compound  symmetry  theory  volume [Å³ per atom]
NiTi6N7  P21/m  r2SCAN  10.0